DFT results

We ran r²SCAN+rVV10 on LuWN3 [P212121] and found that its density is 11.49 g/cm³, its energy above competing phases is 6 meV/atom and its cohesive energy is 6.70 eV/atom.
We ran r²SCAN+rVV10 on YBiO2Br2 [P4mm] and found that its density is 6.64 g/cm³ and its energy above competing phases is 4 meV/atom.
We ran DFT-r2SCAN on CoRuP [#189] and found that its density is 9.09 g/cm³, its energy above competing phases is 38 meV/atom, its cohesive energy is 5.26 eV/atom and its states at Fermi level is 0.58 per eV per atom.
When tetragonal EuVO4 [#141] is calculated with r²SCAN+rVV10, the density is 5.36 g/cm³, the energy above competing phases is 5 meV/atom and the cohesive energy is 6.15 eV/atom.